Simulation summary

Formula  Symmetry  Case  Functional  Remark  Surface energy [J/m2]
Cu2 Pd3  #123  (110)-oriented surface, film thickness 7.7 Å  r²SCAN  -  1.72
Pd8 Sb1 Se2  #12  (100)-oriented surface, film thickness 7.0 Å  r2SCAN+SOC  doubtful: it includes the strain energy of another functional's geometry  0.58
Al5 Cu1 Ir4  #123  (101)-oriented surface, film thickness 8.8 Å  SevenNet-0 (machine-learned potential)  -  2.18
Cu2 In1 Sc2  #127  (100)-oriented surface, film thickness 3.6 Å  PET-OMAD-S (machine-learned potential)  -  1.50
NbPt  Pmma  (100) surface, 4.6 Å film  GGA-PBEsol  -  2.35
yttrium disulfide (YS2)  #14  (001)-oriented surface, film thickness 11.6 Å  optB86b-vdW  doubtful: it includes the strain energy of another functional's geometry  1.02
Nb8 W1  #139  (110)-oriented surface, film thickness 20.8 Å  PET-OMAD-S (machine-learned potential)  -  2.15
C2 Fe2 La1  #70  (010)-oriented surface, film thickness 8.5 Å  PET-OMat-S (machine-learned potential)  -  1.15